Calculated properties

Compound, Case, Functional, Remark, Result
a free-standing (110) film of 8 cation layers cut from monoclinic (P21/c) Hf0.5Zr0.5O2, "Hf and Zr in alternate planes, with 3 H2O taken up on each face per 38 Å² cell", r²SCAN+rVV10, not checked against measurements; sensitive to the arrangement of H, "cation interlayer distance d_1,2, counted from the higher-vacuum-level face 1.566 Å; cation interlayer distance d_2,3, counted from the higher-vacuum-level face 2.068 Å; cation interlayer distance d_3,4, counted from the higher-vacuum-level face 1.543 Å; cation interlayer distance d_4,5, counted from the higher-vacuum-level face 2.089 Å; cation interlayer distance d_5,6, counted from the higher-vacuum-level face 1.544 Å; cation interlayer distance d_6,7, counted from the higher-vacuum-level face 2.067 Å"
a free-standing (001) film of 6 cation layers cut from polar orthorhombic (Pca21) ZrO2, "polar axis c, in-plane lattice relaxed, with areas as cut, bare, faces named by its polarization as cut", r²SCAN+rVV10, "not checked against measurements; the film left that phase as it relaxed, and what it became depends on the search", separation of cation layers 1 and 2 (layer 1 at the face with positive polarization charge) 2.447 Å; separation of cation layers 2 and 3 (layer 1 at the face with positive polarization charge) 2.867 Å; separation of cation layers 3 and 4 (layer 1 at the face with positive polarization charge) 2.434 Å; separation of cation layers 4 and 5 (layer 1 at the face with positive polarization charge) 2.867 Å; separation of cation layers 5 and 6 (layer 1 at the face with positive polarization charge) 2.447 Å
free-standing (100) slab of antipolar orthorhombic (Pbca) HfO2 with 8 cation layers, "indexed on a 10.0 × 5.2 × 5.0 Å cell, bare", r²SCAN+rVV10, not checked against measurements, "vertical distance from cation layer 1 to cation layer 2, counted from the surface and averaged over the upper and lower faces 2.249 Å; vertical distance from cation layer 2 to cation layer 3, counted from the surface and averaged over the upper and lower faces 2.693 Å; vertical distance from cation layer 3 to cation layer 4, counted from the surface and averaged over the upper and lower faces 2.300 Å; vertical distance from cation layer 4 to cation layer 5, counted from the surface and averaged over the upper and lower faces 2.690 Å"